First-principles data

| formula | space group | case | functional | remark | result | measured |
|---|---|---|---|---|---|---|
| PbFCl-type SrFBr | - | - | rev-vdW-DF2 | - | calculated band gap 5.0 eV | - |
| KBiO2 | R-3m | - | rev-vdW-DF2 | - | hole mass (harmonic mean over directions) 2.116 m_e | - |
| Bi2VAsO8 | I-4 | +1.6% biaxial strain in the (110) plane, other dimensions held | DFT (PBEsol) | doubtful | hole mass (harmonic mean over directions) 1.200 m_e | - |
| In2YAlN4 | Cm | - | PET-OMat-S (machine-learned potential) | - | shear modulus (Hill average) 52.10 GPa; Young's modulus (Hill average) 137.3 GPa; Poisson's ratio (Hill average) 0.318; longitudinal speed of sound in a polycrystal 5.954 km/s; transverse speed of sound in a polycrystal 3.077 km/s; elastic Debye temperature 414.5 K | - |
| FeCo | Pm-3m | - | DFT (r2SCAN) | - | density of states within about 0.2 eV of the Fermi level 0.369 states/eV per atom; spin polarisation near the Fermi level -24.63 %; largest spin moment on one atom 3.044 μB | ordered moment = 3.05 μB (ordered CsCl type, for Fe, approximate) |
| ZrSiC2 | P6_3mc | - | AM05 | - | volume 13 Å³ per atom | - |
| Ba2Ni3P4 | Ibam | - | DFT (PBE) | - | lattice constant a 9.258 Å; lattice constant b 12.27 Å; lattice constant c 5.934 Å | - |
| hexagonal BN | - | +0.8% uniaxial strain along [1-100] | rev-vdW-DF2 | - | mean transverse strain -0.066 % | - |
| Cu6Hg3As4S12 | R3 | -2% uniaxial strain along [0001] | DFT (PBEsol) | - | calculated band gap 0.4 eV | - |
| GaScAl2O6 | I-42m | - | DFT (PBE) | - | hole mass (harmonic mean over directions) 1.387 m_e | - |
| Se | Pm-3m | +2.4% biaxial strain in the (001) plane | r2SCAN+D3(BJ) | doubtful | mean Fermi velocity 15.64 10⁵ m/s; energy relative to the unstrained cell 12.42 meV/atom | - |
| B3NPAs | P3m1 | - | DFT (PBEsol) | - | lowest optical phonon at the zone centre (negative if imaginary) 145.6 cm⁻¹ | - |